DFT results

Calculations on monoclinic LaNiSi (P2$_{1}$/c, No. 14) with r²SCAN yield an average atomic basin volume of lanthanum from Bader analysis of 22.8 Å^3, an average atomic basin volume of nickel from Bader analysis of 16.9 Å^3 and an average atomic basin volume of silicon from Bader analysis of 20.7 Å^3.

With r²SCAN+rVV10, we obtain for beta-TeI an average atomic basin volume of tellurium from Bader analysis of 32.7 Å^3 and an average atomic basin volume of iodine from Bader analysis of 44.8 Å^3.

Calculations on Fe4P3 (C2/m) with r²SCAN yield an average atomic basin volume of iron from Bader analysis of 9.7 Å^3 and an average atomic basin volume of phosphorus from Bader analysis of 14.3 Å^3.

Calculations on monoclinic NiCrO$_{4}$ (C2/m, No. 12) with r²SCAN+U yield an average atomic basin volume of nickel from Bader analysis of 8.7 Å^3, an average atomic basin volume of chromium from Bader analysis of 7.2 Å^3 and an average atomic basin volume of oxygen from Bader analysis of 13.8 Å^3.

Calculations on tetragonal Sc$_{4}$Pt$_{5}$Ag (P4/mmm, No. 123) with r²SCAN yield an average atomic basin volume of scandium from Bader analysis of 9.9 Å^3, an average atomic basin volume of platinum from Bader analysis of 23.5 Å^3 and an average atomic basin volume of silver from Bader analysis of 15.6 Å^3.

Calculations on orthorhombic YPd$_{2}$Ge (Pnma, No. 62) with r²SCAN yield an average atomic basin volume of yttrium from Bader analysis of 15.1 Å^3, an average atomic basin volume of palladium from Bader analysis of 20.5 Å^3 and an average atomic basin volume of germanium from Bader analysis of 16.7 Å^3.

Calculations on tetragonal Ba$_{2}$Pt$_{4}$In$_{3}$Sb (P$\bar{4}$m2, No. 115) with r²SCAN yield an average atomic basin volume of barium from Bader analysis of 25.7 Å^3, an average atomic basin volume of platinum from Bader analysis of 27.3 Å^3, an average atomic basin volume of indium from Bader analysis of 19.8 Å^3 and an average atomic basin volume of antimony from Bader analysis of 24.1 Å^3.

Calculations on triclinic CaCr$_{2}$(P$_{2}$O$_{7}$)$_{2}$ (P1, No. 1) with r²SCAN+U yield an average atomic basin volume of calcium from Bader analysis of 12.2 Å^3, an average atomic basin volume of chromium from Bader analysis of 7.8 Å^3, an average atomic basin volume of phosphorus from Bader analysis of 2.7 Å^3 and an average atomic basin volume of oxygen from Bader analysis of 14.6 Å^3.

Calculations on monoclinic BaPt$_{2}$AlSn (P2$_{1}$/m, No. 11) with r²SCAN yield an average atomic basin volume of barium from Bader analysis of 25.0 Å^3, an average atomic basin volume of platinum from Bader analysis of 29.5 Å^3, an average atomic basin volume of aluminum from Bader analysis of 9.4 Å^3 and an average atomic basin volume of tin from Bader analysis of 21.2 Å^3.

Calculations on Ba2ZnIn3Sn4 (P-4m2) with r²SCAN yield an average atomic basin volume of barium from Bader analysis of 30.3 Å^3, an average atomic basin volume of zinc from Bader analysis of 23.0 Å^3, an average atomic basin volume of indium from Bader analysis of 28.0 Å^3 and an average atomic basin volume of tin from Bader analysis of 34.0 Å^3.

Calculations on rhombohedral V$_{2}$Ni$_{3}$Si (R$\bar{3}$m, No. 166) with r²SCAN yield an average atomic basin volume of vanadium from Bader analysis of 10.6 Å^3, an average atomic basin volume of nickel from Bader analysis of 12.4 Å^3 and an average atomic basin volume of silicon from Bader analysis of 12.2 Å^3.

With r²SCAN, we obtain for Ge(SeO3)2 (Pa-3) an average atomic basin volume of germanium from Bader analysis of 5.9 Å^3, an average atomic basin volume of selenium from Bader analysis of 15.0 Å^3 and an average atomic basin volume of oxygen from Bader analysis of 13.8 Å^3.

Calculations on Fe3Ni4Zn (Pmmm) with r²SCAN yield an average atomic basin volume of iron from Bader analysis of 10.7 Å^3, an average atomic basin volume of nickel from Bader analysis of 11.9 Å^3 and an average atomic basin volume of zinc from Bader analysis of 11.2 Å^3.

Calculations on tetragonal Ti$_{5}$Rh$_{4}$Pt (P4/mmm, No. 123) with r²SCAN yield an average atomic basin volume of titanium from Bader analysis of 9.7 Å^3, an average atomic basin volume of rhodium from Bader analysis of 19.7 Å^3 and an average atomic basin volume of platinum from Bader analysis of 21.9 Å^3.

With r²SCAN, we obtain for tetragonal ordered Mg$_{0.5}$Zn$_{0.5}$Cu (P4/mmm, No. 123) an average atomic basin volume of magnesium from Bader analysis of 5.8 Å^3, an average atomic basin volume of copper from Bader analysis of 18.1 Å^3 and an average atomic basin volume of zinc from Bader analysis of 13.1 Å^3.

With r²SCAN, we obtain for hexagonal SrPdP (P$\bar{6}$m2, No. 187) an average atomic basin volume of strontium from Bader analysis of 18.6 Å^3, an average atomic basin volume of palladium from Bader analysis of 23.3 Å^3 and an average atomic basin volume of phosphorus from Bader analysis of 24.3 Å^3.